First-principles data

Crystal & Symmetry & Case & Method & Remark & Result \\
\hline
α-Al$_2$O$_3$ & R-3c, no. 167 & C–Ge complex (CAl–GeAl), charge +2 & DFT (r2SCAN) & such values missed their lab check & initial-state O 1s binding-energy shift from the perfect crystal (mean over 3 atoms 1.7 Å from the defect's centre) 0.33 eV; initial-state O 1s binding-energy shift from the perfect crystal (mean over 3 atoms 2.1 Å from the defect's centre) 3.24 eV; initial-state O 1s binding-energy shift from the perfect crystal (mean over 3 atoms 3.1 Å from the defect's centre) 0.85 eV; initial-state O 1s binding-energy shift from the perfect crystal (mean over 3 atoms 4.2 Å from the defect's centre) 0.81 eV; initial-state O 1s binding-energy shift from the perfect crystal (mean over 2 atoms 4.3 Å from the defect's centre) 0.88 eV \\
baddeleyite-type HfO$_2$ & - & interstitial Au atom ($\mathrm{Au_{i}}$), charge +1 & DFT (r2SCAN) & such values missed their lab check & initial-state O 1s binding-energy shift from the perfect crystal (one atom 2.1 Å from the defect's centre) 1.24 eV; initial-state O 1s binding-energy shift from the perfect crystal (one atom 2.2 Å from the defect's centre, the lower in value of 2 sorts there) 0.69 eV; initial-state O 1s binding-energy shift from the perfect crystal (one atom 2.2 Å from the defect's centre, the higher in value of 2 sorts there) 0.83 eV; initial-state O 1s binding-energy shift from the perfect crystal (mean over 2 atoms 2.6 Å from the defect's centre, the lower in value of 2 sorts there) 0.29 eV; initial-state O 1s binding-energy shift from the perfect crystal (one atom 2.6 Å from the defect's centre, the higher in value of 2 sorts there) 0.37 eV; initial-state O 1s binding-energy shift from the perfect crystal (one atom 2.8 Å from the defect's centre) 0.10 eV \\
monoclinic InGaZnO$_4$ & P2/m, no. 10 & Sn–F complex ($\mathrm{Sn_{Ga}}$–$\mathrm{F_{i}}$), Ga and Zn ordered in rows, charge 0 & DFT (r2SCAN) & such values missed their lab check & initial-state O 1s binding-energy shift from the perfect crystal (mean over 2 atoms 2.0 Å from the defect's centre, the lower in value of 2 sorts there) -0.11 eV; initial-state O 1s binding-energy shift from the perfect crystal (one atom 2.0 Å from the defect's centre, the higher in value of 2 sorts there) 0.24 eV; initial-state O 1s binding-energy shift from the perfect crystal (one atom 2.7 Å from the defect's centre) 0.47 eV; initial-state O 1s binding-energy shift from the perfect crystal (one atom 3.0 Å from the defect's centre) 0.37 eV; initial-state O 1s binding-energy shift from the perfect crystal (one atom 3.1 Å from the defect's centre, the lower in value of 2 sorts there) -0.44 eV; initial-state O 1s binding-energy shift from the perfect crystal (mean over 2 atoms 3.1 Å from the defect's centre, the higher in value of 2 sorts there) -0.17 eV \\
low quartz (SiO$_2$) & - & As–Ge complex (AsSi–GeSi), charge -1 & DFT (r2SCAN) & such values missed their lab check & initial-state O 1s binding-energy shift from the perfect crystal (one atom 3.0 Å from the defect's centre) -0.68 eV; initial-state Si 2p binding-energy shift from the perfect crystal (one atom 3.4 Å from the defect's centre) -1.38 eV; initial-state Si 2p binding-energy shift from the perfect crystal (one atom 3.5 Å from the defect's centre) -0.73 eV; initial-state Si 2p binding-energy shift from the perfect crystal (one atom 3.7 Å from the defect's centre) -1.45 eV; initial-state Si 2p binding-energy shift from the perfect crystal (one atom 4.0 Å from the defect's centre) -0.72 eV; initial-state Si 2p binding-energy shift from the perfect crystal (one atom 4.3 Å from the defect's centre, the lower in value of 2 sorts there) -0.94 eV \\
monoclinic ordered Hf$_{0.5}$Zr$_{0.5}$O$_2$ & Pc, no. 7 & Al–F complex (AlZr–FO), polar orthorhombic phase, Hf and Zr in alternate (001) planes, charge 0, on the O site with 2 Zr at 2.04 to 2.16 Å and 1 Hf at 2.13 Å & DFT (r2SCAN) & such values missed their lab check & initial-state O 1s binding-energy shift from the perfect crystal (one atom 5.1 Å from the defect's centre) 0.19 eV \\
β-Ga$_2$O$_3$ & C2/m, no. 12 & Al–Ga complex ($\mathrm{Al_{Ga}}$–$\mathrm{Ga_{i}}$), charge +1, on the Ga site with 4 O at 1.84 to 1.87 Å & DFT (r2SCAN) & such values missed their lab check & initial-state O 1s binding-energy shift from the perfect crystal (mean over 2 atoms 4.2 Å from the defect's centre, the highest in value of 3 sorts there) 0.56 eV; initial-state O 1s binding-energy shift from the perfect crystal (one atom 5.6 Å from the defect's centre) 0.75 eV \\
monoclinic ZrO2 & P21/c & W on Zr's site, charge +2 & DFT (r2SCAN) & such values missed their lab check & initial-state O 1s binding-energy shift from the perfect crystal (one atom 1.9 Å from the defect's centre, the lower in value of 2 sorts there) 1.22 eV; initial-state O 1s binding-energy shift from the perfect crystal (one atom 1.9 Å from the defect's centre, the higher in value of 2 sorts there) 1.60 eV; initial-state O 1s binding-energy shift from the perfect crystal (one atom 2.0 Å from the defect's centre, the 3rd highest in value of 3 sorts there) 0.91 eV; initial-state O 1s binding-energy shift from the perfect crystal (one atom 2.0 Å from the defect's centre, the 2nd highest in value of 3 sorts there) 1.03 eV; initial-state O 1s binding-energy shift from the perfect crystal (one atom 2.0 Å from the defect's centre, the highest in value of 3 sorts there) 1.10 eV; initial-state O 1s binding-energy shift from the perfect crystal (one atom 2.2 Å from the defect's centre, the lower in value of 2 sorts there) 0.51 eV \\